Computed values

## Ca<sub>3</sub>ScTi<sub>2</sub>O<sub>9</sub> (space group P-3m1)
GGA-PBEsol results
formation energy: -3.05 eV per atom

## Sr2PdSn3 (space group Fmmm)
HSE results
formation energy: -0.71 eV per atom

## CrGeO<sub>4</sub> (space group I4<sub>1</sub>md)
TM results
remark: doubtful: it includes the strain energy of another functional's geometry
formation energy: -1.88 eV per atom

## Sr2Si3 (space group Cmcm)
LAK results
remark: doubtful: it includes the strain energy of another functional's geometry
formation energy: -0.34 eV per atom